First-principles data

crystal & symmetry & case & functional & remark & result \\
\hline
BaGa$_{2}$B$_{2}$O$_{7}$ & Cmcm & mobile holes (h⁺) & HSE06 with spin–orbit coupling & - & maximum PF/τ at 300 K 13 ×10¹⁰ W/(m K² s); maximum PF/τ at 600 K 17 ×10¹⁰ W/(m K² s); maximum PF/τ at 900 K 18 ×10¹⁰ W/(m K² s) \\
BiAs$_{3}$S$_{6}$ & P2$_{1}$/m & mobile holes (h⁺) & r2SCAN with spin–orbit coupling & The undoped crystal's own electrons and holes change the coefficient by 10 μV/K or more up to 10¹⁹ per cm³ at 900 K, and the second set's often at heavier doping and lower temperature too. Those values hang on the gap, and on giving electrons and holes the same relaxation time. r2SCAN usually makes a gap too narrow. HSE06 gives these bands a gap of 1.26 eV & maximum PF/τ at 300 K 9.8 ×10¹⁰ W/(m K² s); maximum PF/τ at 600 K 15 ×10¹⁰ W/(m K² s); maximum PF/τ at 900 K 21 ×10¹⁰ W/(m K² s) \\
Y$_{2}$Si$_{3}$O$_{3}$N$_{4}$ melilite & - & mobile holes (h⁺) & r2SCAN with spin–orbit coupling & - & maximum PF/τ at 300 K 5.8 ×10¹⁰ W/(m K² s); maximum PF/τ at 600 K 14 ×10¹⁰ W/(m K² s); maximum PF/τ at 900 K 20 ×10¹⁰ W/(m K² s) \\
Ca$_{3}$Ga$_{2}$N$_{4}$ & C2/c & mobile holes (h⁺) & r2SCAN with spin–orbit coupling & - & (S²σ/τ)_max at T = 300 K subject to abs(S) ≥ 100 μV/K 4.5 ×10¹⁰ W/(m K² s) \\
LaAsP4 & P21/m & electrons & HSE06 with spin–orbit coupling & - & (S²σ/τ)_max at T = 600 K subject to abs(S) ≥ 100 μV/K 9.6 ×10¹⁰ W/(m K² s) \\
InSn$_{2}$Br$_{5}$ & I4/mcm & conduction electrons & HSE06 with spin–orbit coupling & - & (S²σ/τ)_max at T = 600 K subject to abs(S) ≥ 100 μV/K 18 ×10¹⁰ W/(m K² s) \\
CdInPSe & R3m & mobile holes (h⁺) & r2SCAN with spin–orbit coupling & The undoped crystal's own electrons and holes change the coefficient by 10 μV/K or more up to 10¹⁸ per cm³ at 900 K, and the second set's often at heavier doping and lower temperature too. Those values hang on the gap, and on giving electrons and holes the same relaxation time. r2SCAN usually makes a gap too narrow. HSE06 gives these bands a gap of 1.29 eV & maximum PF/τ at 300 K 11 ×10¹⁰ W/(m K² s); maximum PF/τ at 600 K 35 ×10¹⁰ W/(m K² s); maximum PF/τ at 900 K 64 ×10¹⁰ W/(m K² s) \\
Ag2TiTeO6 & R3 & electrons & HSE06 with spin–orbit coupling & - & (S²σ/τ)_max at T = 300 K subject to abs(S) ≥ 100 μV/K 3.2 ×10¹⁰ W/(m K² s); (S²σ/τ)_max at T = 600 K subject to abs(S) ≥ 100 μV/K 11 ×10¹⁰ W/(m K² s) \\
Ag2ZnSiTe4 & I-42m & holes & HSE06 with spin–orbit coupling & - & maximum PF/τ at 300 K 8.8 ×10¹⁰ W/(m K² s); maximum PF/τ at 600 K 27 ×10¹⁰ W/(m K² s); maximum PF/τ at 900 K 46 ×10¹⁰ W/(m K² s) \\
HfZrTiPd4As4 & Pm & electrons & HSE06 with spin–orbit coupling & - & maximum PF/τ at 300 K 2.0 ×10¹⁰ W/(m K² s); maximum PF/τ at 600 K 4.1 ×10¹⁰ W/(m K² s); maximum PF/τ at 900 K 3.9 ×10¹⁰ W/(m K² s) \\
Zn2TiF8 & C2/m & holes & r2SCAN with spin–orbit coupling & - & maximum PF/τ at 300 K 23 ×10¹⁰ W/(m K² s); maximum PF/τ at 600 K 38 ×10¹⁰ W/(m K² s); maximum PF/τ at 900 K 44 ×10¹⁰ W/(m K² s) \\
K2NiF4-type Ba$_{2}$ZrO$_{4}$ & - & mobile holes (h⁺) & HSE06 with spin–orbit coupling & - & maximum PF/τ at 300 K 25 ×10¹⁰ W/(m K² s); maximum PF/τ at 600 K 44 ×10¹⁰ W/(m K² s); maximum PF/τ at 900 K 50 ×10¹⁰ W/(m K² s) \\